Calculated properties

The reaction O-H* + Sn(NMe2)4 → O-Sn(NMe2)3* + HNMe2 (first ligand exchange) on hydroxylated monoclinic ZrO2 (-111) with a bridging OH density of 4.5 nm⁻² (1.33 nm² cell) was studied in r²SCAN+rVV10, where its zero-point correction to the barrier height measured from the adsorbed reactants equals -0.09 eV, its ZPE correction to the TS energy (relative to separated reactants) equals -0.06 eV and its ZPE contribution to ΔE_rxn (separated products relative to separated reactants) equals 0.02 eV.
A C atom (in C8H25N4Zr; bonded to 3 H and N; one of 8 alike) of reacted Zr(NMe2)4 (turned into C8H25N4Zr (with H from the slab, on O)) on Al2O3 (amorphous, 7.2 surface OH per nm²) (coverage 0.45 per nm²) was studied in r²SCAN ΔSCF on r²SCAN+rVV10 geometries (remark: not checked against measurements; one small patch, and a learned potential made the glass; the surface is metastable, as it has a lower form; other products may be lower), where its C 1s core-level binding-energy shift relative to C bonded to 3 H and N in gaseous Zr(NMe2)4, averaged over 8 such atoms equals -0.55 eV, its initial-state part of the C 1s shift (relative to C bonded to 3 H and N in gaseous Zr(NMe2)4, a mean over 8 such atoms) equals 0.03 eV and its screening part of the C 1s XPS binding-energy shift relative to C bonded to 3 H and one N in gas-phase TDMAZ, averaged over 8 such atoms equals -0.58 eV.
the reaction Si3H8* → SiH3SiH2SiH2* + H* on Si-terminated NbSi2(10-12) precovered with 7.8 CH3 per nm² (1.53 nm² cell) was studied in optB88-vdW//rev-vdW-DF2 (remark: the same calculation in rev-vdW-DF2 missed its lab check on clean surfaces' barriers; the surface itself rearranges; may include a further rebuilding of the surface; getting through the layer probably has a higher barrier; it binds differently on the clean surface), where its ΔE_a,app (covered − clean), with gas-phase reference states equals 0.75 eV.
Within r²SCAN with HSE06 band edges, Cd on the Al site in ordered Sc0.125Al0.875N (Cm, no. 8) (an ordered alloy, on the 2a site with 4 N neighbours at a mean 1.91 Å, in the growth that favours it most, with chemical potentials relative to the elements of 0 eV for Cd and -2.23 eV for Al) (remark: the host itself is unstable; the chemical potentials are unsure; not converged with the cell's size; an unsure finite-size correction; not checked against measurements) is found to have a formation energy E_f of the defect with charge -3 for a Fermi level at the top of the valence band of 16.32 eV.
One impact of a neutral 25 eV Kr atom on initially bare Si(100), with buckled dimers (p(2×2)), after adding 10.2 Cl per nm² (incident along the normal, on a line that passes 1.55 Å from Cl 0.7 Å below the top and 1.81 Å from Cl 1.9 Å below the top, slab at 0 K, depths below the host's highest atom, negative above it) was studied in r²SCAN molecular dynamics (remark: one trajectory, not a mean), where its potential energy change ΔV at 47.2 fs along the trajectory equals 4.59 eV, its potential energy change ΔV at 58.9 fs along the trajectory equals 6.61 eV, its potential energy change ΔV at 126.6 fs along the trajectory equals 15.10 eV, its potential energy change ΔV at 258.6 fs along the trajectory equals 13.82 eV, its potential energy change ΔV at 393.6 fs along the trajectory equals 11.93 eV and its potential energy change ΔV at 516.6 fs along the trajectory equals 8.61 eV.
Within r²SCAN molecular dynamics, a recoiling As atom in InGaAs2 (CuAu-ordered zinc blende structure, bonded to 2 Ga and 2 In, 144-atom cell at 0 K, kicked about 3° off [-1-1-1], 2° from pointing at a bonded neighbour, on a line that passes 0.1 Å from the In atom 2.6 Å ahead, one trajectory after a recoil of 11.9 eV) is found to have an E_kin of the PKA at 676.32 fs of 0.08 eV.
N diffusion along the coincidence interface of Mo(110) with TiN(001) (matched at 12:10 surface cells, rotated by 26.2°, TiN strained by -1.9% and -4.1%) was studied in RPBE (remark: the same calculation in r2SCAN missed its lab check; an idealized interface), where its segregation energy relative to the most stable site in bulk Mo (negative = favourable) equals -2.12 eV.
Re diffusion along the coincidence interface of Ir(111) with Ti-terminated TiN(111) (matched at 16:13 surface cells, rotated by 13.9°, TiN strained by 0.8% and 0.8%) was studied in RPBE (remark: the same calculation in r2SCAN missed its lab check; an idealized interface; metastable, as the host can rebuild around the defect; not relaxed in its magnetic state), where its diffusion activation energy along [-101], including any defect formation equals 4.38 eV, its diffusion activation energy along [1-21], including any defect formation equals 4.38 eV, its activation energy in the easiest direction minus the bulk value equals -0.40 eV and its activation energy in the easiest direction minus the bulk value, plus the segregation energy equals -0.24 eV.
Within ωB97M-V//ωB97X-D3(BJ), the gas-phase dissociative ionization e⁻ + CoCp(C2Me2)(CO) → CoCp(C2Me2)⁺ + CO + 2 e⁻ (C2Me2: 2-butyne) (remark: not checked against measurements; the double hybrid and the other functionals disagree) is found to have a thermochemical reaction threshold ΔE(0 K) of 7.07 eV.
An In atom (bonded to 6 O; 3.22 Å from the defect) at an O vacancy (charge 0; the missing O was bonded to 2 In and 1 Ga; nearest metals Ga at 1.7 Å, In at 1.9 Å, In at 2.4 Å, In at 3.0 Å and Ga at 3.1 Å) in amorphous ternary oxide containing indium and gallium in a mole ratio of 2 to 1 was studied in LAK on r²SCAN geometries (remark: such values missed their lab check, which had only other elements; a learned potential made the glass; the sign means little, as η is near 1), where its indium-115 quadrupolar coupling C_Q equals -230 MHz.
Within r²SCAN+rVV10, a single Ta adatom on Au(111) under 1.5% of biaxial tension is found to have a hcp−fcc hollow-site energy difference of -0.042 eV.
Within r²SCAN+rVV10//rev-vdW-DF2, the decomposition of surface-bound CHC(O)CHC(O)O to surface-bound CC(O)CHC(O)O and hydrogen adatom on Pt(111) (remark: the same calculation in rev-vdW-DF2 missed its lab check) is found to have an intrinsic activation energy of the surface step, from the adsorbed reactant of 0.83 eV.
Within HISS, the nitrogen vacancy with an added fluorine atom near the interface of HfO2 deposited on GaN(0001) (1.5 Å into the GaN from interface 1, the Ga face, (0001), of GaN against HfO2) (remark: one site in one model; includes a wider rearrangement of the stack; its depth differs with its charge; not checked against measurements) is found to have an E_b(F) at constant q = 0 (vs. free F atom, E_b > 0 means bound) of 5.48 eV.
Fe diffusion by exchange with a vacancy in zirconium boride (P6/mmm, no. 191) (on Zr's site, paired with a vacancy of Zr) was studied in RPBE on r²SCAN geometries (remark: not checked against measurements; may not be converged with the cell's size), where its solute–vacancy binding energy (positive = attractive) equals 0.03 eV.
Within ωB97M-V//ωB97X-D3(BJ), gaseous NbCl4(NEtMe) (name: tetrachloro(ethylmethylamido)niobium) is found to have a Nb 4d character of the excess-electron orbital in the relaxed anion of 73 %, a Cl 3p character of the excess-electron orbital in the relaxed anion of 18 %, a fraction of the relaxed anion's excess-electron orbital outside the occupied free-atom shells of 6 % and an rms radius of the anion orbital holding the extra electron after geometry relaxation of 1.6 angstrom.
Within HSE, a vacancy–Zn defect pair (V(N)–Zn(Al)) in aluminium nitride (net spin 0 μB at charge +2 and 1 μB at charge +1) is found to have a charge-state transition level (2+/+) referenced to the VBM of 1.39 eV and a charge-state transition level (2+/+) under the CBM of 4.20 eV.
Within optB86b-vdW on r²SCAN geometries, Mn impurity in hafnium diboride (P6/mmm, no. 191) (rich limits set by the pure elements or spontaneous vacancies, ignoring other compounds) (remark: the same calculation in r2SCAN missed its lab check; may not be converged with the cell's size; this route is in doubt) is found to have an equilibrium activation energy for diffusion by the Hf vacancy mechanism, relative to its most stable site (Hf-rich limit) of 10.01 eV and an activation energy for Hf-vacancy-mediated diffusion at equilibrium under B-rich conditions, referenced to the most stable site of 6.89 eV.
The ligand transfer O* + Htfac → O-H* + tfac* (tfac = trifluoroacetylacetonate), which hands tfac to a top Mg atom (originally bonded to 5 O) on bare MgO(100) surface (1.41 nm² cell) was studied in HSE06-D3(BJ)//r²SCAN+rVV10 (remark: not checked against measurements), where its adsorption energy of the unreacted molecule (negative = exothermic) equals -1.00 eV and its energy change from the separated reactants to the product equals -1.82 eV.
An interstitial Mo atom in ordered In0.5Al0.5P (P-4m2, no. 115) (with the pure elements as reservoirs) was studied in rev-vdW-DF2 with HSE06 band edges (remark: a lower state may be missing; not checked against measurements), where its energy of defect formation with the Fermi level at the gap centre equals 3.47 eV and its most stable charge state with the Fermi level at midgap equals 0.00 e.
Within r²SCAN+rVV10, the reaction Al-O + H2O → Al-OH + H-O of one molecule with one Al-O bond in amorphous LaAlO3 (at one 1.78 Å bond picked as typical, with the attacked Al bonded to 4 O, and the leaving O to 2 Al and 1 La at angles of 114° and 122° to the bond, at the transition state) (remark: a learned potential made the glass) is found to have an imaginary frequency ν‡ with the rest of the glass network frozen of 102 1/cm, an interatomic distance from the attacked Al center to the leaving-group O of 2.82 angstrom, a d(Al–O) between the attacked atom and the O from the molecule of 1.86 angstrom, an O–H distance (O from the molecule, H the transferred atom) of 0.99 angstrom and a distance d(O–H) between the leaving and transferred atoms of 1.78 angstrom.
the reaction Rh(hfac)(CO)2* → Rh(CO)2* + hfac* on Rh(111) precovered with 23.5 B per nm² (1.57 nm² cell, hfac: hexafluoroacetylacetonate) was studied in harmonic transition-state theory on RPBE//rev-vdW-DF2 (remark: the surface itself rearranges; the layer has a lower arrangement that the search missed; the saddle has no imaginary mode on a rigid slab; the search may have missed a lower arrangement of the layer; DFT didn't follow the whole path; an earlier saddle may be higher; may be too fast, as any rise to the separated fragments isn't counted), where its log10 k_fwd (s⁻¹) at 200 °C equals 2.8, its log10 k_fwd (s⁻¹) at 300 °C equals 4.5 and its log10 k_fwd (s⁻¹) at 400 °C equals 5.6.
Within harmonic transition-state theory on RPBE//rev-vdW-DF2, the dissociation of Al(acac)* into Al* and acac* on Co(0001) (acac: acetylacetonate) (remark: DFT didn't follow the whole path) is found to have a log10 k_fwd (s⁻¹) at 200 °C of -17.2, a log10 k_fwd (s⁻¹) at 300 °C of -12.4, a log10 k_fwd (s⁻¹) at 400 °C of -8.9 and a log10 of the reverse reaction rate per site in s⁻¹ at unit coverages and 300 °C of 10.7.
Within DD-r²SCAN, Re on the Zn site in zinc monoxide (net spin 1 μB at charge +4 and 2 μB at charge +3) (remark: an unsure charge correction) is found to have a charge-state transition level (4+/3+) referenced to the VBM of 0.34 eV and a charge-state transition level (4+/3+) under the CBM of 3.01 eV.
Au migration by the vacancy mechanism in Ti2AlN (P63/mmc) (on Al's site, paired with a vacancy of Al) was studied in RPBE on r²SCAN geometries (remark: not checked against measurements), where its solute–vacancy binding energy (positive = attractive) equals 0.05 eV.
Within HSE06 on r²SCAN geometries, a Zn atom (bonded to 3 O and 1 H; to 4 O without the defect; 1.75 Å from the defect) at an O vacancy holding one H (charge +1; as H on metal; the missing O was bonded to 4 Zn; nearest metals Zn at 1.9 Å, Zn at 1.9 Å, Zn at 1.9 Å, Zn at 2.2 Å and Ga at 3.4 Å) in amorphous phase of In-Ga-Zn-O with 5:1:6 cation stoichiometry (remark: such values missed their lab check; a learned potential made the glass) is found to have a C_Q (e²qQ/h) of ⁶⁷Zn of -22.1 MHz.
The removal of one surface atom as NbH(g) on initially bare NbN(100), after adsorbing 5.2 H per nm² (0.78 nm² cell) was studied in RPBE//r²SCAN+rVV10 (remark: not checked against measurements; a rebuilt layer, which a real surface needn't reach; an upper bound), where its energy cost of removal at the easiest site found, with any ligands abstracted from the surface equals 6.97 eV.
Within HSE, an O atom (bonded to 2 Zr at 2.02 to 2.06 Å and 1 Hf at 2.20 Å; 2.0 Å from the defect's centre; 3.5 Å into the amorphous Hf0.5Zr0.5O2 from the interface) at an O vacancy (charge 0; 2.7 Å into the amorphous Hf0.5Zr0.5O2 from the interface) in a stack of non-crystalline Hf0.5Zr0.5O2 layer over a non-crystalline SiO2 underlayer (remark: one small model of the interface) is found to have a ground-state IAO charge of O of -0.74 e.
Within ωB97X-D3(BJ), gaseous WCl5(NEt2) (name: pentachloro(diethylamido)tungsten) is found to have a Hirshfeld charge q(W) of 0.58 e, a minimum Hirshfeld charge on a single Cl atom of -0.18 e, a maximum Hirshfeld partial charge among the Cl atoms of -0.12 e and a q_Hirshfeld(NEt2) of 0.11 e.
Within r²SCAN, an O atom (neighbours Ga at 1.86 Å (which has 4 O), Ga at 1.88 Å (4 O), In at 2.10 Å (6 O); 2.23 Å from the defect) at an O vacancy (charge 0; the missing O was bonded to 3 In and 1 Ga; nearest metals In at 1.7 Å, Ga at 2.1 Å, In at 2.3 Å, In at 2.4 Å and Ga at 3.0 Å) in amorphous ternary oxide containing indium and gallium in a mole ratio of 1 to 2 (remark: such values missed their lab check; a learned potential made the glass) is found to have a C_Q (e²qQ/h) of ¹⁷O of 4.49 MHz and an asymmetry parameter η of the electric field gradient tensor of 0.17.
Pt on the Si site in silicon carbodiimide nitride (Aea2, no. 41) was studied in G0W0 from r²SCAN + r²SCAN relaxation energies (remark: spin-orbit coupling matters here, and is left out; less sure for a partly filled d or f shell; an unsure finite-size correction; the carriers may be the host's own; a charge may not be stable; the host's gap may be too narrow; not converged with the cell's size; not checked against measurements), where its charge-state transition level (3-/4-) referenced to the VBM equals 6.02 eV.
MgZnO2 (Pmc21) with Ga on 6.25% of the Zn sites (1.3×10²¹ cm⁻³) (ordered alloy, periodic array of neutral dopants, at the undoped r2SCAN lattice, no spin-orbit coupling) was studied in TASK on r²SCAN geometries (remark: not checked against measurements), where its number of free electrons donated by each dopant atom equals 1.
atomic P on the ferromagnetic Ni(100) surface (1.8 P atoms/nm², most stable site) was studied in rev-vdW-DF2, where its maximum host-atom displacement equals 0.08 angstrom and its lattice distortion energy of the host equals 0.08 eV.